Computed values

1. amorphous In-Ga-Zn-O (In:Ga:Zn = 2:3:1), O atom (bonded to 3 In; 3.59 Å from the defect) at an O vacancy with one H 2.9 Å away (charge -1; as H on metal; the missing O was bonded to 1 In and 2 Ga; the metals nearest to the vacant site are Ga at 1.4 Å, Ga at 1.6 Å, In at 2.2 Å, Ga at 2.8 Å and Ga at 3.5 Å): LAK on r2SCAN geometries (remark: such values missed their lab check; a learned potential made the glass; metals trap two of the electrons, and in HSE06 such forms are almost never as stable as charge +1) quadrupole coupling C_Q of ¹⁷O 3.39 MHz
2. aqueous conversion of [Ce(CHO2)(H2O)7]²⁺ (dodecahedral, doublet, ligand bound by 1 carboxyl O) to [Ce(CHO2)(H2O)8]²⁺ (tricapped trigonal prismatic, doublet, ligand bound by 1 carboxyl O), balanced by liquid water; ligand, in any protonation state: formate: ωB97M-V/SMD//B3LYP-D4 with no outer waters (remark: not checked against measurements) standard Gibbs energy change at 25 °C 0.6 kJ/mol
3. amorphous indium-zinc oxide (2:1 In:Zn), Zn atom (bonded to 4 O; 3.57 Å from the defect) at an O vacancy (charge 0; the missing O was bonded to 3 In; nearest metals In at 1.6 Å, In at 2.0 Å, In at 2.1 Å, Zn at 3.6 Å and Zn at 3.6 Å): LAK on r2SCAN geometries (remark: such values missed their lab check; a learned potential made the glass; the sign means little, as η is near 1) quadrupole coupling C_Q of ⁶⁷Zn 20.4 MHz
4. SiCl4 adsorbed on Ru/Si-terminated CsCl-type RuSi(110) precovered with 6.2 CO per nm², surface cell area 0.97 nm²: rev-vdW-DF2 longest Cl-Si bond length within the adsorbate 2.04 Å
5. gallium dangling bond back-bonded to three nitrogen atoms near the interface of SiO$_2$ on polar GaN faces, 0.7 Å into the GaN from interface 1, the Ga face, (0001), of GaN against SiO2, total charge 0, reaction: Ga• + HF → Ga-F + H: hybrid DFT (HSE06) (remark: one path at one site in one model; not checked against measurements) reaction energy from separated reactants to separated products 0.74 eV
6. pseudomorphic Al0.25Ga0.75N on GaN(0001), N atom (bonded to 1 Al at 1.90 Å and 3 Ga at 1.95 to 2.00 Å; 3.1 Å from the defect's centre; 1.6 Å into the Al0.25Ga0.75N from the interface at the N face (000-1) of GaN) at an N vacancy (charge 0; spin moment 1 μB; 1.6 Å into the Al0.25Ga0.75N from the interface at the N face (000-1) of GaN) in a stack: HSE06 ΔSCF (remark: atoms' shifts narrowly missed their lab check; one small model of the interface; the alloy is an ordered stand-in; the mean of any spin-split line; includes this model's interface dipole) core-level N 1s binding-energy shift (relative to the mean line inside the GaN without the defect) -0.14 eV
7. scandium trialuminide (Al$_3$Sc) (Pm$\bar{3}$m, no. 221), self-supporting film (orientation (110), thickness 1.3 nm), 9 atomic layers, Al-terminated on both sides, ordered Cl adlayer of 4.2 atoms/nm² on the top surface, T = 300 K, transport along [001]: DFT (r2SCAN) (remark: not checked against measurements) ballistic conductance per width (Fermi level shifted by -0.2 eV) 9.36 G₀/nm, ballistic conductance per width (Fermi level shifted by -0.1 eV) 9.82 G₀/nm, ballistic conductance per width (Fermi level shifted by +0.1 eV) 8.74 G₀/nm, ballistic conductance per width (Fermi level shifted by +0.2 eV) 8.10 G₀/nm
8. Si dangling bond with three Si back-bonds in the near-interface region of Si(001) covered by HfO$_2$, 0.6 Å into the Si from interface 1, the upper (001) face of Si against HfO2, total charge -1, reaction: Si-H + H in a bond of the channel → bare Si + H2: r2SCAN + harmonic transition-state theory (remark: one path at one site in one model; only H's modes are counted; no tunnelling; the same calculation in HSE06 missed its lab check) kinetic isotope effect on the forward rate, hydrogen over deuterium (at 125 °C) 3.0, kinetic isotope effect on the forward rate, hydrogen over deuterium (at 400 °C) 2.0